Simulation summary

Task: estimate the DFT (r2SCAN) result for rhombohedral Cd<sub>4</sub>La<sub>3</sub>GdPd<sub>8</sub> [R-3m] (remark: doubtful: it includes the strain energy of another functional's geometry).
Answer: energy of mixing from CdLaPd2 and CdGdPd2 in the R-3m structure 9.211 meV/atom